Simulation summary

Within DFT-r2SCAN, the (1 2 1) facet of tetragonal Rh4Ti in I4/m is found to have a surface energy γ of 2.19 J m⁻².

Within DFT-r2SCAN, the (1 2 1) facet of tetragonal SnCd2GeP4 in I-4 is found to have a surface energy γ of 0.76 J m⁻².

Within DFT-r2SCAN, the (111) surface of W2N3 in Cm is found to have a surface energy γ of 2.31 J m⁻².

The (211) surface of ErVO4 in I41/a was studied in r2SCAN+rVV10, where its surface energy γ equals 1.32 J m⁻².

Within r2SCAN+rVV10, the (0 0 1) facet of tetragonal BiSn2Ga in I-42d is found to have a surface energy γ of 0.61 J m⁻².

Within DFT-r2SCAN, the (0 0 1) facet of tetragonal MgLi2F4 in P4_122 is found to have a surface energy γ of 0.66 J m⁻².

The (11-23) surface of ErTi2Fe9 in R-3m was studied in DFT-r2SCAN, where its surface energy γ equals 2.38 J m⁻².

Within DFT-r2SCAN, the (3 1 1) facet of cubic Al4YGd in F-43m is found to have a surface energy γ of 1.37 J m⁻².

The (0 1 0) facet of orthorhombic copper germanium telluride in Imm2 was studied in DFT (LDA), where its surface energy γ equals 0.48 J m⁻².

Within DFT-PBEsol, the (3 1 2) facet of cubic AlTi6Sb in Pm-3 is found to have a surface energy γ of 1.98 J m⁻².

Within DFT-r2SCAN, the (1 1 2) facet of tetragonal Sn16InBe15P32 in P-4 is found to have a surface energy γ of 0.94 J m⁻².

The (0 1 1) facet of orthorhombic Mo4W4V in Fmmm was studied in DFT-r2SCAN, where its surface energy γ equals 3.44 J m⁻².

The (1 0 0) facet of cubic Mo2MgO4 in Fd-3m was studied in r2SCAN+U (remark: may be polar), where its surface energy γ equals 1.89 J m⁻².

The (110) surface of Zn4SeS3 in I-42m was studied in DFT-r2SCAN, where its surface energy γ equals 0.51 J m⁻².

The (101) surface of RhCd12As23 in P1 was studied in r2SCAN+rVV10 (remark: may be polar), where its surface energy γ equals 0.70 J m⁻².

Within DFT-r2SCAN, the (-1 1 2) facet of triclinic TiHf3Sr4O12 in P-1 is found to have a surface energy γ of 1.39 J m⁻².

The (0 0 1) facet of tetragonal TaNdNaKO5 in P4/nmm was studied in DFT-r2SCAN, where its surface energy γ equals 0.64 J m⁻².

Within DFT-r2SCAN, the (1 1 0) facet of monoclinic Ru3Ba2O10 in C2/m is found to have a surface energy γ of 0.80 J m⁻².

Within DFT-r2SCAN, the (211) surface of RaF2 in Fm-3m is found to have a surface energy γ of 0.49 J m⁻².

The (0 0 1) facet of tetragonal MgPrGe in I4/mmm was studied in DFT-r2SCAN, where its surface energy γ equals 0.71 J m⁻².

The (10-12) facet of hexagonal titanium phosphide in P6_3/mmc was studied in DFT-r2SCAN, where its surface energy γ equals 1.73 J m⁻².

Within DFT-r2SCAN, the (11-23) facet of rhombohedral InAsO3 in R3m (remark: may be polar) is found to have a surface energy γ of 0.80 J m⁻².

Within DFT-r2SCAN, the (2 1 2) facet of tetragonal Al24RuTi7 in P4/mmm is found to have a surface energy γ of 1.76 J m⁻².

Within r2SCAN+rVV10, the (0 0 1) facet of orthorhombic potassium metatitanate in Cmcm is found to have a surface energy γ of 0.78 J m⁻².